{"compound": "C10H9N3O2", "space_group": "P21", "method": "r²SCAN+rVV10", "mean Bader charge (C) [e]": 0.40, "mean Bader charge (H) [e]": 0.16, "mean Bader charge (O) [e]": -1.25, "mean Bader charge (N) [e]": -0.98}
{"compound": "MnReF6", "space_group": "R-3", "method": "r²SCAN+U", "mean Bader charge (Mn) [e]": 1.71, "mean Bader charge (Re) [e]": 2.57, "mean Bader charge (F) [e]": -0.71}
{"compound": "CuH3IO6·H2O", "space_group": "P212121", "method": "r²SCAN+rVV10", "mean Bader charge (Cu) [e]": 1.28, "mean Bader charge (H) [e]": 0.65, "mean Bader charge (I) [e]": 3.64, "mean Bader charge (O) [e]": -1.17}
{"compound": "Ir3ZrB2", "space_group": "P6/mmm", "method": "r²SCAN", "mean Bader charge (Zr) [e]": 1.69, "mean Bader charge (Ir) [e]": -0.63, "mean Bader charge (B) [e]": 0.09}